First-principles data

O₂* → 2 O* on Al/Co-terminated CoAl(110) by rev-vdW-DF2 (remark: this method missed its lab check; it probably has a faster way to split) → forward activation barrier from the adsorbed reactant 0.03 eV, transition-state energy relative to the gas-phase reactant -2.20 eV
CHC(a) → CH(a) + C(a) on Rh(111) precovered with 4.0 × 10¹⁴ I atoms/cm², supercell area of 1.01 nm² by RPBE//rev-vdW-DF2 (remark: the saddle has no imaginary mode on a rigid slab; the barrier may be too low, as DFT didn't follow the whole path) → forward activation barrier from the adsorbed reactant 0.80 eV, reverse activation barrier from the separately adsorbed products 1.14 eV, TS energy shift, covered minus clean surface, gas-referenced 0.66 eV
elementary step Al(C₂H₅)Cl₂* → Al(C₂H₅)Cl* + Cl* at the Al/Ir-terminated (110) surface of IrAl by optB88-vdW//rev-vdW-DF2 (remark: the same calculation in rev-vdW-DF2 missed its lab check) → forward activation barrier from the adsorbed reactant 0.35 eV, transition-state energy relative to the gas-phase reactant -1.71 eV
reaction MoH2Cp2* → MoH2(cyclo[CCHCHCHCH])(Cp)* + H* on Mo(110) precovered with 1.7 (Cp) per nm², supercell area of 1.75 nm² by optB88-vdW//rev-vdW-DF2 (remark: the same calculation in rev-vdW-DF2 missed its lab check on clean surfaces' barriers) → forward activation barrier from the adsorbed reactant 1.00 eV, transition-state energy relative to the gas-phase reactant -2.99 eV
on Ru(0001), the step SiH₂OC(CH₃)(CHC(CH₃)(O))(a) → acac(a) + SiH₂(a), acac: acetylacetonate by rev-vdW-DF2 (remark: this method missed its lab check) → forward activation barrier from the adsorbed reactant 0.58 eV
the reaction CH3CH2CH2* → CH3CH2CH* + H* on Co/Si-terminated CoSi(100) by optB88-vdW//rev-vdW-DF2 (remark: the same calculation in rev-vdW-DF2 missed its lab check) → forward activation barrier from the adsorbed reactant 0.59 eV
*SiH₃SiH₂SiH₂ → *SiH₃SiH₂ + *SiH₂ on the Si-terminated (110) facet of Mo₅Si₃ by rev-vdW-DF2 (remark: this method missed its lab check; a bond is so stretched that an adsorbate may be little more than its pieces) → forward activation barrier from the adsorbed reactant 0.42 eV
the reaction HfNF* → HfF* + N* on Hf/N-terminated HfN(100) by RPBE//rev-vdW-DF2 (remark: the saddle has no imaginary mode on a rigid slab; the program warned about an electronic state) → forward activation barrier from the adsorbed reactant 2.98 eV
Ni(CH₂CHCH₂)* → Ni(CH₂CHCH)* + H* on Al/Ni-terminated NiAl(110) with 6.4 preadsorbed Al(CH₃) per nm², supercell area of 0.94 nm² by rev-vdW-DF2 (remark: this method missed its lab check on clean surfaces' barriers; the layer rearranges into a higher form than its reference, and a lower one may exist) → forward activation barrier from the adsorbed reactant 1.15 eV, TS energy shift, covered minus clean surface, gas-referenced 0.17 eV
the reaction Co(Cp)* → Co* + (Cp)* on Co(0001) by optB88-vdW//rev-vdW-DF2 (remark: the same calculation in rev-vdW-DF2 missed its lab check; the saddle has no imaginary mode on a rigid slab) → forward activation barrier from the adsorbed reactant 0.66 eV
Mo(NH₂)F₅(ad) → Mo(NH₂)F₄(ad) + F(ad) on β-Mo₂N(001) (Mo/N-terminated) by r²SCAN+rVV10//rev-vdW-DF2 (remark: the same calculation in rev-vdW-DF2 missed its lab check; may include the slab's own magnetism) → forward activation barrier from the adsorbed reactant 0.43 eV
loss of chlorine to the surface, cyclo[CH(SiCl₃)CHCHCHCH]* → cyclo[CH(SiCl₂)CHCHCHCH]* + Cl*, on Ni-terminated δ-Ni₂Si(100) (axes b < a < c) by rev-vdW-DF2 (remark: this method missed its lab check; the barrier may be too low, as DFT didn't follow the whole path) → forward activation barrier from the adsorbed reactant 1.22 eV, transition-state energy relative to the gas-phase reactant -0.99 eV
surface reaction Ti(NH₂)Br₃(ads) → Ti(HBr)(NH)Br₂(ads) on TiN(100) with N/Ti termination by rev-vdW-DF2 (remark: this method missed its lab check) → forward activation barrier from the adsorbed reactant 2.86 eV
formation of SiOCH(CH₃)₂* and an adsorbed hydrogen atom from SiHOCH(CH₃)₂* on silicon-terminated C49-type TiSi₂(021) (Miller indices for a < c < b) by rev-vdW-DF2 (remark: this method missed its lab check; the surface itself rearranges) → forward activation barrier from the adsorbed reactant 0.17 eV
elementary step AlH₃Cl* → AlH₂Cl* + H* at the Al/Rh-terminated (110) surface of RhAl by optB88-vdW//rev-vdW-DF2 (remark: the same calculation in rev-vdW-DF2 missed its lab check) → forward activation barrier from the adsorbed reactant 0.07 eV
reaction SiClCH₂CHCH₂(a) → SiCH₂CHCH₂(a) + Cl(a) on IrSi(011), Si termination, b < a < c axis convention by optB88-vdW//rev-vdW-DF2 (remark: the same calculation in rev-vdW-DF2 missed its lab check; the saddle has no imaginary mode on a rigid slab) → forward activation barrier from the adsorbed reactant 0.45 eV